Bi4SnTe7 (P-3m1, No. 164), temperature: 600, bands: hse06, doping: 20 by Boltzmann transport in two models of scattering (r2SCAN's bands fitted to HSE06's, with spin-orbit coupling) => two-signed Seebeck coefficient at 600 K -37 μV/K
cadmium diphosphide (P6_3/mmc, No. 194) by Boltzmann transport in two models of scattering (r2SCAN's bands fitted to HSE06's, with spin-orbit coupling) => two-signed Seebeck coefficient at 600 K -20 μV/K